{"compound": "Pt(111)/wz-AlN(0001)/Pt(111) heterostructure under short-circuit conditions", "system": "8 cation planes thick, fcc Pt strained to fit the film, abrupt single-domain model, with 1/3 H added for each outermost cation at its top interface", "method": "LDA on r2SCAN+rVV10 geometries", "remark": "not checked against measurements; an electrode reconstructed; such voltages were far off in lab checks, mostly with the wrong sign", "built-in voltage (top electron barrier minus bottom, at zero displacement field) [V]": -0.10}
{"compound": "ferroelectric o-phase (Pca21) HfO2 (001) layer between two grounded Mo (110) contacts", "system": "8 cation planes thick, bcc Mo strained to fit the film, abrupt single-domain model, polarization counted from cubic fluorite, with 1/2 O removed and 1/2 N added for each outermost cation at its top interface", "method": "r2SCAN+rVV10", "remark": "not checked against measurements; such voltages were far off in lab checks, mostly with the wrong sign", "built-in voltage (top electron barrier minus bottom, at zero displacement field) [V]": -0.29}
{"compound": "a shorted capacitor of wurtzite Al0.67Sc0.33N (0001) between Pt(111) electrodes", "system": "8 cation planes thick, ordered alloy with zigzag chains of the rarer cation, fcc Pt strained to fit the film, abrupt single-domain model, with Ti in place of the metal of the electrode's first plane at its top interface", "method": "r2SCAN+rVV10", "remark": "not checked against measurements; an electrode reconstructed; such voltages were far off in lab checks, mostly with the wrong sign", "built-in voltage (top electron barrier minus bottom, at zero displacement field) [V]": -1.25}
{"compound": "short-circuited Pt(111)/Hf0.5Zr0.5O2(111)/Pt(111) capacitor with the film in the ferroelectric Pca2_1 phase", "system": "6 cation planes thick, ordered alloy, fcc Pt strained to fit the film, abrupt single-domain model, polarization counted from cubic fluorite, with 1/2 H added for each outermost cation at its top interface", "method": "r2SCAN+rVV10", "remark": "not checked against measurements; an electrode reconstructed; such voltages were far off in lab checks, mostly with the wrong sign", "built-in voltage (top electron barrier minus bottom, at zero displacement field) [V]": -0.24}
{"compound": "ferroelectric o-phase (Pca21) Hf0.5Zr0.5O2 (001) layer between two grounded W (110) contacts", "system": "8 cation planes thick, ordered alloy, bcc W strained to fit the film, abrupt single-domain model, polarization counted from cubic fluorite, with 1 O added for each outermost cation at its top interface", "method": "PBEsol on r2SCAN+rVV10 geometries", "remark": "not checked against measurements; such voltages were far off in lab checks, mostly with the wrong sign", "built-in voltage (top electron barrier minus bottom, at zero displacement field) [V]": -0.04}
{"compound": "capacitor at V = 0 (film: wurtzite Al0.67Sc0.33N (0001), both electrodes: TiN (111) with Ti termination)", "system": "8 cation planes thick, ordered alloy with zigzag chains of the rarer cation, rock-salt TiN strained to fit the film, single domain, with 1/3 F added for each outermost cation at its top interface", "method": "RPBE on r2SCAN+rVV10 geometries", "remark": "not checked against measurements; the electrode is strained by up to 5.6%; an interface reacted; a band edge is near the Fermi level in r2SCAN+rVV10, so carriers may spill into the film; such voltages were far off in lab checks, mostly with the wrong sign", "built-in voltage (top electron barrier minus bottom, at zero displacement field) [V]": -0.38}
{"compound": "shorted capacitor of wurtzite Al0.67Sc0.33N (0001) on Pt(111) and under Nb-ended NbN(111)", "system": "8 cation planes thick, ordered alloy with zigzag chains of the rarer cation, fcc Pt and rock-salt NbN strained to fit the film, abrupt single-domain model", "method": "RPBE on r2SCAN+rVV10 geometries", "remark": "not checked against measurements; the top electrode is strained by up to 5.0%; a band edge is near the Fermi level in r2SCAN+rVV10, so carriers may spill into the film; such voltages were far off in lab checks, mostly with the wrong sign", "built-in voltage (top electron barrier minus bottom, at zero displacement field) [V]": -1.10}
{"compound": "shorted capacitor of polar (Pca21) Hf0.5Zr0.5O2 (001) on Ti-ended TiN(111) and under Ta-ended TaN(111)", "system": "8 cation planes thick, ordered alloy, rock-salt TiN and rock-salt TaN strained to fit the film, abrupt single-domain model, polarization counted from cubic fluorite", "method": "PBEsol on r2SCAN+rVV10 geometries", "remark": "not checked against measurements; an electrode reconstructed; such voltages were far off in lab checks, mostly with the wrong sign", "built-in voltage (top electron barrier minus bottom, at zero displacement field) [V]": 0.62}
{"compound": "a shorted capacitor of polar (Pca21) Hf0.5Zr0.5O2 (111) between Rh(111) electrodes", "system": "6 cation planes thick, ordered alloy, fcc Rh strained to fit the film, abrupt single-domain model, polarization counted from cubic fluorite, with 1/2 N added for each outermost cation at its top interface", "method": "LDA on r2SCAN+rVV10 geometries", "remark": "not checked against measurements; such voltages were far off in lab checks, mostly with the wrong sign", "built-in voltage (top electron barrier minus bottom, at zero displacement field) [V]": 0.35}
{"compound": "a shorted capacitor of polar (Pca21) Hf0.5Zr0.5O2 (001) on Ti-ended TiN(111) and under Ir(111)", "system": "8 cation planes thick, ordered alloy, rock-salt TiN and fcc Ir strained to fit the film, abrupt single-domain model, polarization counted from cubic fluorite", "method": "r2SCAN+rVV10", "remark": "not checked against measurements; the top electrode is strained by up to 6.9%; such voltages were far off in lab checks, mostly with the wrong sign", "built-in voltage (top electron barrier minus bottom, at zero displacement field) [V]": 1.67}
{"compound": "a shorted capacitor of tetragonal (P4mm) PbZr0.5Ti0.5O3 (001) between Al(001) electrodes", "system": "16 cation planes thick, ending in (Zr,Ti)O2 below and PbO above, ordered alloy, fcc Al strained to fit the film, abrupt single-domain model", "method": "RPBE on r2SCAN+rVV10 geometries", "remark": "not checked against measurements; an electrode reconstructed; carriers spilled into the film in r2SCAN+rVV10, so barriers and fields reflect a pinned band edge, not the interface; such voltages were far off in lab checks, mostly with the wrong sign", "built-in voltage (top electron barrier minus bottom, at zero displacement field) [V]": 0.72}
{"compound": "Mo(110)/wz-Al0.67Sc0.33N(0001)/Mo(110) heterostructure under short-circuit conditions", "system": "8 cation planes thick, ordered alloy with zigzag chains of the rarer cation, bcc Mo strained to fit the film, single domain, with Ga in place of all the outermost cations at its top interface", "method": "r2SCAN+rVV10", "remark": "not checked against measurements; an interface reacted; such voltages were far off in lab checks, mostly with the wrong sign", "built-in voltage (top electron barrier minus bottom, at zero displacement field) [V]": 0.14}
{"compound": "a shorted capacitor of polar (Pca21) Hf0.5Zr0.5O2 (001) between RuAl(110) electrodes", "system": "8 cation planes thick, ordered alloy, CsCl-type RuAl strained to fit the film, abrupt single-domain model, polarization counted from cubic fluorite, with 1/2 O removed for each outermost cation at its top interface", "method": "LDA on r2SCAN+rVV10 geometries", "remark": "not checked against measurements; such voltages were far off in lab checks, mostly with the wrong sign", "built-in voltage (top electron barrier minus bottom, at zero displacement field) [V]": -0.19}
{"compound": "short-circuited TiC(001)/PbZr0.5Ti0.5O3(001)/TiC(001) heterostructure with PbZr0.5Ti0.5O3 in the tetragonal P4mm phase", "system": "16 cation planes thick, ending in (Zr,Ti)O2 below and PbO above, ordered alloy, rock-salt TiC strained to fit the film, abrupt single-domain model", "method": "LDA on r2SCAN+rVV10 geometries", "remark": "not checked against measurements; the electrode is strained by up to 7.7%; carriers spilled into the film in r2SCAN+rVV10, so barriers and fields reflect a pinned band edge, not the interface; such voltages were far off in lab checks, mostly with the wrong sign", "built-in voltage (top electron barrier minus bottom, at zero displacement field) [V]": 0.28}
{"compound": "ferroelectric o-phase (Pca21) Hf0.5Zr0.5O2 (001) layer between two grounded Mo (110) contacts", "system": "8 cation planes thick, ordered alloy, bcc Mo strained to fit the film, abrupt single-domain model, polarization counted from cubic fluorite, with Mo in place of all the outermost cations and 1 O added for each outermost cation at its top interface", "method": "r2SCAN+rVV10", "remark": "not checked against measurements; sensitive to spin; such voltages were far off in lab checks, mostly with the wrong sign", "built-in voltage (top electron barrier minus bottom, at zero displacement field) [V]": 1.08}
{"compound": "polar Pca2_1 Hf0.5Zr0.5O2(001) slab between the O faces of two RuO2(100) electrodes shorted together", "system": "8 cation planes thick, ordered alloy, rutile RuO2 strained to fit the film, abrupt single-domain model, polarization counted from cubic fluorite, with 1/2 O removed and 1/2 N added for each outermost cation at its top interface", "method": "RPBE on r2SCAN+rVV10 geometries", "remark": "not checked against measurements; an electrode reconstructed; sensitive to spin; such voltages were far off in lab checks, mostly with the wrong sign", "built-in voltage (top electron barrier minus bottom, at zero displacement field) [V]": -0.69}